Calculated properties

## missing oxygen atom near the interface of o-Hf0.5Zr0.5O2(100) on a-SiO2, 1.8 Å into the amorphous SiO2 from interface 1, total charge 0, reaction: Si-Si + a free H atom → Si• + H-Si, or a bridge of H
RPBE results
remark: one path at one site in one model; an end point may not be fully relaxed; may include a change elsewhere in the stack; the path dips below its end; not checked against measurements
energy of the final state relative to the neutral site alone and a free H atom: 0.09 eV

## Al3Sc in Pm-3m, free-standing 3.07 nm thick (111) film, 13 atomic layers, 300 K, current along [10-1]
PBEsol on rescaled r²SCAN geometries results
remark: not checked against measurements
ballistic-limit G/W (chemical potential shift Δμ = -0.2 eV): 17.7 G₀/nm
ballistic-limit G/W (chemical potential shift Δμ = -0.1 eV): 15.6 G₀/nm
ballistic-limit G/W (chemical potential shift Δμ = +0.1 eV): 15.3 G₀/nm
ballistic-limit G/W (chemical potential shift Δμ = +0.2 eV): 15.6 G₀/nm

## bare Rh(111) surface, intact adsorbed O3, at a coverage of 1.01/nm²
r²SCAN on r²SCAN+rVV10 geometries results
remark: at best metastable, as a reacted form is lower
post-adsorption work function φ: 5.60 eV

## gaseous Sb(OH), name: hydroxoantimony
binary-encounter-Bethe (BEB) theory on Hartree-Fock orbitals with an ωB97M-V threshold results
remark: not checked against measurements
total electron-impact ionization cross section Q_ion(70 eV): 6.36 Å²
total electron-impact ionization cross section Q_ion(100 eV): 5.99 Å²
total electron-impact ionization cross section Q_ion(200 eV): 4.58 Å²
total electron-impact ionization cross section Q_ion(500 eV): 2.63 Å²
total electron-impact ionization cross section Q_ion(1000 eV): 1.58 Å²